Q: What does MS-PBEl give for the ordered GeS0.4Se0.2Te0.4(010) surface (Cm, no. 8) (7.9 Å thick film)?
A: The conduction band minimum below the vacuum level is 4.24 eV.

Q: What does mBEEF give for gold-site platinum (next to 6 Au, 6 La and 2 Sr) in SrLa5Au6 (C2/m, no. 12) (sublattice concentration 1/18)?
A: The electronic density of states near the Fermi level (within about 0.4 eV) is 0.736 states/eV per atom.

Q: What does PBEsol give for P substituting for Sb in YCd2SbO6 (R3) (1 in 4)?
A: The ΔE_sub is -0.77 eV.

Q: What does vdW-DF3-opt1 give for gallium-site tin in HfZr2Ga2 (P4/mbm, no. 127) (sublattice concentration 1/12) (remark: doubtful: it includes the strain energy of another functional's geometry)?
A: The ΔE_sub is 0.10 eV.

Task: estimate the evGW0@r²SCAN result for ScGa2Al3N6 (P3m1, no. 156).
Answer: calculated maximum bandgap in the neighbourhood of the Fermi energy 4.476 eV and calculated ε(lowest unoccupied) − ε(highest occupied) 4.476 eV

Q: What does PBEsol give for Ba6Sr5Ca (C2/m) (remark: doubtful: it relaxed to a cell whose proportions differ from the given one's by over 8%)?
A: The cell volume per atom is 54.0 Å^3/atom.

Task: estimate the PBEsol result for the Fe8Ga(110) surface (I4/mmm, no. 139) (6.0 Å thick film).
Answer: calculated band-gap energy 0.00 eV

Task: estimate the SevenNet-l3i5 (machine-learned potential) result for a neutral phosphorus antisite on the manganese site in BaMnRhP2 (I-4m2, no. 119) (25-atom host supercell, chemical potentials taken from the elemental phases).
Answer: formation energy E_f 2.08 eV

Task: estimate the r²SCAN result for FeCoNi3Pt3 (C2/m).
Answer: longitudinal acoustic velocity (polycrystalline average) 5.062 km s⁻¹, S-wave velocity of the polycrystalline material 2.721 km s⁻¹ and Debye characteristic temperature from elastic data 386.0 K

Task: estimate the PET-OMAD-S (machine-learned potential) result for Ag2HgGeTe3S (P1, no. 1).
Answer: G_VRH 11.30 GPa, VRH Young's modulus 30.89 GPa, highest zone-center phonon frequency of the computed cell 320.1 cm^-1, excess enthalpy over a mechanical mixture of I-4 Ag2HgGeTe4 and I-4 Ag2HgGeS4 10.75 meV atom⁻¹, VRH Poisson's ratio 0.367 and longitudinal acoustic velocity (polycrystalline average) 2.880 km s⁻¹

Task: estimate the PBEsol result for ruthenium-site lithium in L12 NbRu3 (sublattice concentration 1/24).
Answer: ΔE_sub 0.88 eV

Q: What does AM05 give for bismuth-site antimony in CuAu-type LiBi (sublattice concentration 1/16) (remark: doubtful: it includes the strain energy of another functional's geometry)?
A: The ΔE_sub is 0.00 eV.

Q: What does PBEsol give for La3PbC (R-3m, no. 166)?
A: The electronic density of states near the Fermi level (within about 0.4 eV) is 0.583 states/eV per atom.

Task: estimate the r²SCAN result for the YAu4(001) surface (C2/m, no. 12) (9.4 Å thick film).
Answer: work function 4.78 eV

Task: estimate the PBEsol result for nitrogen-site hydrogen in θ-tantalum(III) nitride (12.5% H substitution).
Answer: electronic density of states near the Fermi level (within about 0.4 eV) 0.337 states/eV per atom

Task: estimate the WC result for Sr2ZnAsSb (Cmc21, no. 36).
Answer: cell volume per atom 29.2 Å^3/atom

Q: What does r²SCAN give for the FrK2NbO4(100) surface (I-42m, no. 121) (6.5 Å thick film)?
A: The IP is 5.32 eV.

Task: estimate the r²SCAN result for the (11-20) surface of Nb4CuGaC2 (P-6m2) (4.7 Å film).
Answer: electronic density of states near the Fermi level (within about 0.2 eV) 0.490 states/eV per atom

Q: What does HSE06 give for Ru2Co2CuAl5 (P4/mmm, no. 123) (remark: doubtful)?
A: The electronic density of states near the Fermi level (within about 0.2 eV) is 0.188 states/eV per atom.

Q: What does PBEsol give for Y6PtTe3S2 (C2/m, no. 12)?
A: The electronic density of states near the Fermi level (within about 0.4 eV) is 0.478 states/eV per atom.

Task: estimate the HISS result for the HNiOCl(010) surface (R3m, no. 160) (6.5 Å thick film) (remark: doubtful: the result may have an error that comes from the set-up or the analysis).
Answer: largest on-site spin moment 1.737 Bohr magnetons

Q: What does PBEsol give for a neutral scandium-site vacancy (site 2 of 3) in Sc5TiAs6 (C2/m, no. 12) (36-atom host supercell, chemical potentials taken from the elemental phases) (remark: doubtful)?
A: The formation energy E_f is 4.47 eV.

Q: What does r²SCAN+rVV10 give for the CaNi2In2(010) surface (C2/m, no. 12) (9.9 Å thick film) (remark: doubtful)?
A: The electronic density of states near the Fermi level (within about 0.2 eV) is 0.680 states/eV per atom.

Q: What does PBEsol give for oxygen-site phosphorus (site 2 of 2) in Ba2Ir3O9 (I23, no. 197) (sublattice concentration 1/18)?
A: The electronic density of states near the Fermi level (within about 0.4 eV) is 0.486 states/eV per atom.